{"compound": "BaCaMgWN4", "space_group": "P21/c", "system": "temperature: 300", "method": "Boltzmann equation in PET-OMat, on a structure that the potential relaxed and DFT didn't", "share of the lattice thermal conductivity that is tunnelling between modes at 300 K by the Boltzmann equation in a learned potential [%]": 19.55, "share of the heat-carrying phonons' scattering that is by four-phonon collisions at 300 K by the Boltzmann equation in a learned potential [%]": 15.6, "free path beyond which half of the heat is carried at 300 K by the Boltzmann equation in a learned potential [nm]": 10.8, "lattice thermal conductivity along a at 300 K by the Boltzmann equation in a learned potential [W/(m K)]": 1.33, "lattice thermal conductivity along b at 300 K by the Boltzmann equation in a learned potential [W/(m K)]": 2.40, "lattice thermal conductivity along c at 300 K by the Boltzmann equation in a learned potential [W/(m K)]": 1.87}
{"compound": "RbNaScMoO₄", "space_group": "R3m", "system": "temperature: 300", "method": "Boltzmann equation in PET-OMat, on a structure that the potential relaxed and DFT didn't", "share of the lattice thermal conductivity that is tunnelling between modes at 300 K by the Boltzmann equation in a learned potential [%]": 4.25, "share of the heat-carrying phonons' scattering that is by four-phonon collisions at 300 K by the Boltzmann equation in a learned potential [%]": 11.4, "free path beyond which half of the heat is carried at 300 K by the Boltzmann equation in a learned potential [nm]": 12.1, "lattice thermal conductivity along a at 300 K by the Boltzmann equation in a learned potential [W/(m K)]": 8.32, "lattice thermal conductivity along b at 300 K by the Boltzmann equation in a learned potential [W/(m K)]": 8.32, "lattice thermal conductivity along c at 300 K by the Boltzmann equation in a learned potential [W/(m K)]": 2.55}
{"compound": "Ag2CdSnS4", "space_group": "I-4", "system": "temperature: 300", "method": "Boltzmann equation in PET-MAD, on a structure that the potential relaxed and DFT didn't", "share of the lattice thermal conductivity that is tunnelling between modes at 300 K by the Boltzmann equation in a learned potential [%]": 20.90, "share of the heat-carrying phonons' scattering that is by four-phonon collisions at 300 K by the Boltzmann equation in a learned potential [%]": 33.5, "free path beyond which half of the heat is carried at 300 K by the Boltzmann equation in a learned potential [nm]": 11.0, "lattice thermal conductivity along a at 300 K by the Boltzmann equation in a learned potential [W/(m K)]": 0.59, "lattice thermal conductivity along b at 300 K by the Boltzmann equation in a learned potential [W/(m K)]": 0.59, "lattice thermal conductivity along c at 300 K by the Boltzmann equation in a learned potential [W/(m K)]": 0.52}
{"compound": "LiBeAs", "space_group": "P63/mmc", "system": "temperature: 300", "method": "Boltzmann equation in PET-MAD, on a structure that the potential relaxed and DFT didn't", "share of the lattice thermal conductivity that is tunnelling between modes at 300 K by the Boltzmann equation in a learned potential [%]": 3.50, "share of the heat-carrying phonons' scattering that is by four-phonon collisions at 300 K by the Boltzmann equation in a learned potential [%]": 22.1, "free path beyond which half of the heat is carried at 300 K by the Boltzmann equation in a learned potential [nm]": 9.4, "lattice thermal conductivity along a at 300 K by the Boltzmann equation in a learned potential [W/(m K)]": 6.30, "lattice thermal conductivity along b at 300 K by the Boltzmann equation in a learned potential [W/(m K)]": 6.30, "lattice thermal conductivity along c at 300 K by the Boltzmann equation in a learned potential [W/(m K)]": 1.72}
{"compound": "Ba₅Hf₂W₂O₁₅", "space_group": "P3̄m1", "system": "temperature: 300", "method": "Boltzmann equation in PET-MAD, on a structure that the potential relaxed and DFT didn't", "share of the lattice thermal conductivity that is tunnelling between modes at 300 K by the Boltzmann equation in a learned potential [%]": 14.16, "share of the heat-carrying phonons' scattering that is by four-phonon collisions at 300 K by the Boltzmann equation in a learned potential [%]": 5.6, "free path beyond which half of the heat is carried at 300 K by the Boltzmann equation in a learned potential [nm]": 13.4, "lattice thermal conductivity along a at 300 K by the Boltzmann equation in a learned potential [W/(m K)]": 3.92, "lattice thermal conductivity along b at 300 K by the Boltzmann equation in a learned potential [W/(m K)]": 3.92, "lattice thermal conductivity along c at 300 K by the Boltzmann equation in a learned potential [W/(m K)]": 2.07}
{"compound": "ScCuZnP₂", "space_group": "P3m1", "system": "temperature: 300", "method": "Boltzmann equation in PET-MAD, on a structure that the potential relaxed and DFT didn't", "share of the lattice thermal conductivity that is tunnelling between modes at 300 K by the Boltzmann equation in a learned potential [%]": 3.75, "share of the heat-carrying phonons' scattering that is by four-phonon collisions at 300 K by the Boltzmann equation in a learned potential [%]": 20.4, "free path beyond which half of the heat is carried at 300 K by the Boltzmann equation in a learned potential [nm]": 26.1, "lattice thermal conductivity along a at 300 K by the Boltzmann equation in a learned potential [W/(m K)]": 3.90, "lattice thermal conductivity along b at 300 K by the Boltzmann equation in a learned potential [W/(m K)]": 3.90, "lattice thermal conductivity along c at 300 K by the Boltzmann equation in a learned potential [W/(m K)]": 2.94}
{"compound": "NaCuO2", "space_group": "C2/m", "system": "temperature: 300, grain: 50", "method": "Boltzmann equation in PET-MAD, on a structure that the potential relaxed and DFT didn't", "share of the lattice thermal conductivity that is tunnelling between modes at 300 K by the Boltzmann equation in a learned potential [%]": 1.52, "share of the heat-carrying phonons' scattering that is by four-phonon collisions at 300 K by the Boltzmann equation in a learned potential [%]": 13.6, "free path beyond which half of the heat is carried at 300 K by the Boltzmann equation in a learned potential [nm]": 26.3, "lattice thermal conductivity along a at 300 K by the Boltzmann equation in a learned potential [W/(m K)]": 5.95, "lattice thermal conductivity along b at 300 K by the Boltzmann equation in a learned potential [W/(m K)]": 35.14, "lattice thermal conductivity along c at 300 K by the Boltzmann equation in a learned potential [W/(m K)]": 7.75}
{"compound": "La₂Sn₂O₇ pyrochlore", "system": "temperature: 300", "method": "Boltzmann equation in PET-MAD, on a structure that the potential relaxed and DFT didn't", "share of the lattice thermal conductivity that is tunnelling between modes at 300 K by the Boltzmann equation in a learned potential [%]": 8.00, "share of the heat-carrying phonons' scattering that is by four-phonon collisions at 300 K by the Boltzmann equation in a learned potential [%]": 10.0, "free path beyond which half of the heat is carried at 300 K by the Boltzmann equation in a learned potential [nm]": 49.9, "lattice thermal conductivity along a at 300 K by the Boltzmann equation in a learned potential [W/(m K)]": 5.88, "lattice thermal conductivity along b at 300 K by the Boltzmann equation in a learned potential [W/(m K)]": 5.88, "lattice thermal conductivity along c at 300 K by the Boltzmann equation in a learned potential [W/(m K)]": 5.88}
{"compound": "Mg₂SiO₄", "space_group": "Fd3̄m", "system": "temperature: 300", "method": "Boltzmann equation in PET-MAD, on a structure that the potential relaxed and DFT didn't", "share of the lattice thermal conductivity that is tunnelling between modes at 300 K by the Boltzmann equation in a learned potential [%]": 2.61, "share of the heat-carrying phonons' scattering that is by four-phonon collisions at 300 K by the Boltzmann equation in a learned potential [%]": 2.8, "free path beyond which half of the heat is carried at 300 K by the Boltzmann equation in a learned potential [nm]": 50.3, "lattice thermal conductivity along a at 300 K by the Boltzmann equation in a learned potential [W/(m K)]": 30.17, "lattice thermal conductivity along b at 300 K by the Boltzmann equation in a learned potential [W/(m K)]": 30.17, "lattice thermal conductivity along c at 300 K by the Boltzmann equation in a learned potential [W/(m K)]": 30.17, "observed": "Mg2SiO4 (forsterite, Pnma): thermal conductivity = 3 W/(m K) (ceramic, 298 K), thermal conductivity = 3.3 W/(m K) (ceramic)"}
{"compound": "Rb₂WMoSb₂O₁₂", "space_group": "P4₁", "system": "temperature: 300", "method": "Boltzmann equation in PET-MAD, on a structure that the potential relaxed and DFT didn't", "share of the lattice thermal conductivity that is tunnelling between modes at 300 K by the Boltzmann equation in a learned potential [%]": 55.00, "share of the heat-carrying phonons' scattering that is by four-phonon collisions at 300 K by the Boltzmann equation in a learned potential [%]": 6.0, "free path beyond which half of the heat is carried at 300 K by the Boltzmann equation in a learned potential [nm]": 2.3, "lattice thermal conductivity along a at 300 K by the Boltzmann equation in a learned potential [W/(m K)]": 1.20, "lattice thermal conductivity along b at 300 K by the Boltzmann equation in a learned potential [W/(m K)]": 1.20, "lattice thermal conductivity along c at 300 K by the Boltzmann equation in a learned potential [W/(m K)]": 1.38}
{"compound": "LiNbTeSe", "space_group": "P6₃mc", "system": "temperature: 300", "method": "Boltzmann equation in PET-MAD, on a structure that the potential relaxed and DFT didn't", "share of the lattice thermal conductivity that is tunnelling between modes at 300 K by the Boltzmann equation in a learned potential [%]": 0.95, "share of the heat-carrying phonons' scattering that is by four-phonon collisions at 300 K by the Boltzmann equation in a learned potential [%]": 8.6, "free path beyond which half of the heat is carried at 300 K by the Boltzmann equation in a learned potential [nm]": 29.1, "lattice thermal conductivity along a at 300 K by the Boltzmann equation in a learned potential [W/(m K)]": 9.14, "lattice thermal conductivity along b at 300 K by the Boltzmann equation in a learned potential [W/(m K)]": 9.14, "lattice thermal conductivity along c at 300 K by the Boltzmann equation in a learned potential [W/(m K)]": 2.25}